{"formula": "Co2Pd6Cu", "sg": "No. 187", "xc": "DFT-r2SCAN", "Re εr at 633 nm wavelength": -11, "optical dielectric constant (imaginary part, 633 nm)": 21}
{"formula": "Ni9InAl2", "sg": "No. 123", "xc": "DFT-r2SCAN", "Re εr at 633 nm wavelength": -13, "optical dielectric constant (imaginary part, 633 nm)": 23}
{"formula": "Cr4RuRh", "sg": "No. 216", "xc": "DFT-r2SCAN", "Re εr at 633 nm wavelength": 4.3, "optical dielectric constant (imaginary part, 633 nm)": 47}
{"formula": "YPd14In", "sg": "P4/mmm", "xc": "DFT-r2SCAN", "Re εr at 633 nm wavelength": -10, "optical dielectric constant (imaginary part, 633 nm)": 18}
{"formula": "TiVFe4", "sg": "No. 216", "xc": "DFT-r2SCAN", "Re εr at 633 nm wavelength": -6.4, "optical dielectric constant (imaginary part, 633 nm)": 34}
{"formula": "Ca3Pt7Cu2", "sg": "No. 166", "xc": "DFT-r2SCAN", "Re εr at 633 nm wavelength": -8.1, "optical dielectric constant (imaginary part, 633 nm)": 23}
{"formula": "SrCa", "sg": "No. 51", "xc": "DFT-r2SCAN", "Re εr at 633 nm wavelength": -6.1, "optical dielectric constant (imaginary part, 633 nm)": 8.6}
{"formula": "MoCr4Pt", "sg": "No. 216", "xc": "DFT-r2SCAN", "Re εr at 633 nm wavelength": 3.3, "optical dielectric constant (imaginary part, 633 nm)": 40}
{"formula": "Ba2PdSi3", "sg": "No. 69", "xc": "DFT-r2SCAN", "Re εr at 633 nm wavelength": 2.2, "optical dielectric constant (imaginary part, 633 nm)": 6.6}
{"formula": "CuNb4S8", "sg": "No. 194", "xc": "DFT-r2SCAN", "Re εr at 633 nm wavelength": 11, "optical dielectric constant (imaginary part, 633 nm)": 2.1}
{"formula": "ZrNiIn5", "sg": "P4/mmm", "xc": "DFT-r2SCAN", "Re εr at 633 nm wavelength": 2.0, "optical dielectric constant (imaginary part, 633 nm)": 24}
{"formula": "Sc2CuN", "sg": "No. 63", "xc": "DFT-r2SCAN", "Re εr at 633 nm wavelength": 3.9, "optical dielectric constant (imaginary part, 633 nm)": 12}
{"formula": "Zn7Al", "sg": "No. 187", "xc": "DFT-r2SCAN", "Re εr at 633 nm wavelength": -35, "optical dielectric constant (imaginary part, 633 nm)": 62}
{"formula": "Tb5NiPb3", "sg": "No. 193", "xc": "DFT-r2SCAN", "Re εr at 633 nm wavelength": 2.6, "optical dielectric constant (imaginary part, 633 nm)": 16}
{"formula": "Sc2Ga2Al", "sg": "No. 43", "xc": "DFT-r2SCAN", "Re εr at 633 nm wavelength": -4.8, "optical dielectric constant (imaginary part, 633 nm)": 17}
{"formula": "Ca3Au9Al2", "sg": "No. 71", "xc": "DFT-r2SCAN", "Re εr at 633 nm wavelength": -12, "optical dielectric constant (imaginary part, 633 nm)": 15}
{"formula": "MgZrP2", "sg": "R-3m", "xc": "DFT-r2SCAN", "Re εr at 633 nm wavelength": -3.7, "optical dielectric constant (imaginary part, 633 nm)": 17}
{"formula": "Mg2ZrIn3", "sg": "No. 65", "xc": "DFT-r2SCAN", "Re εr at 633 nm wavelength": 2.4, "optical dielectric constant (imaginary part, 633 nm)": 32}
{"formula": "Ca2LaInN", "sg": "P4/mmm", "xc": "r2SCAN+rVV10", "Re εr at 633 nm wavelength": 7.8, "optical dielectric constant (imaginary part, 633 nm)": 8.6}
{"formula": "TaVRuGa", "sg": "No. 216", "xc": "DFT-r2SCAN", "Re εr at 633 nm wavelength": 31, "optical dielectric constant (imaginary part, 633 nm)": 27}
{"formula": "Ca2PdAu", "sg": "No. 123", "xc": "DFT-r2SCAN", "Re εr at 633 nm wavelength": -8.7, "optical dielectric constant (imaginary part, 633 nm)": 7.6}
{"formula": "Ca3Au2Zn4", "sg": "No. 12", "xc": "DFT-r2SCAN", "Re εr at 633 nm wavelength": -15, "optical dielectric constant (imaginary part, 633 nm)": 9.3}
{"formula": "ScZn2Al", "sg": "No. 38", "xc": "DFT-r2SCAN", "Re εr at 633 nm wavelength": -5.1, "optical dielectric constant (imaginary part, 633 nm)": 20}
{"formula": "Y4MgRu2Zn", "sg": "R-3m", "xc": "DFT-r2SCAN", "Re εr at 633 nm wavelength": 4.1, "optical dielectric constant (imaginary part, 633 nm)": 14}
{"formula": "Sr2Cu4InGa3", "sg": "P-4m2", "xc": "DFT-r2SCAN", "Re εr at 633 nm wavelength": -15, "optical dielectric constant (imaginary part, 633 nm)": 15}
{"formula": "ZrGaAl", "sg": "No. 187", "xc": "DFT-r2SCAN", "Re εr at 633 nm wavelength": 7.4, "optical dielectric constant (imaginary part, 633 nm)": 20}
{"formula": "Zr4BiSbAs2", "sg": "No. 187", "xc": "DFT-r2SCAN", "Re εr at 633 nm wavelength": 4.7, "optical dielectric constant (imaginary part, 633 nm)": 18}
{"formula": "YAu2Al", "sg": "P63/mmc", "xc": "DFT-r2SCAN", "Re εr at 633 nm wavelength": -0.77, "optical dielectric constant (imaginary part, 633 nm)": 11}
{"formula": "Ta3SnB2", "sg": "P63/mmc", "xc": "DFT-r2SCAN", "Re εr at 633 nm wavelength": 4.4, "optical dielectric constant (imaginary part, 633 nm)": 20}
{"formula": "TaNb", "sg": "No. 11", "xc": "DFT-r2SCAN", "Re εr at 633 nm wavelength": -3.0, "optical dielectric constant (imaginary part, 633 nm)": 11}
{"formula": "Cu8AuSe6", "sg": "No. 148", "xc": "DFT-r2SCAN", "Re εr at 633 nm wavelength": 7.5, "optical dielectric constant (imaginary part, 633 nm)": 8.3}
{"formula": "Sr4Ni3Bi8", "sg": "No. 115", "xc": "r2SCAN+rVV10", "Re εr at 633 nm wavelength": -5.8, "optical dielectric constant (imaginary part, 633 nm)": 6.6}